First-principles data

crystal	symmetry	case	functional	computed widest band gap in the vicinity of the Fermi level [eV]	computed E_LUMO − E_HOMO [eV]
monoclinic ordered SiS0.5Se1.5	#8	tellurium on the selenium site (site 1 of 3), 1 in 24	HSE06+D3	3.020	3.020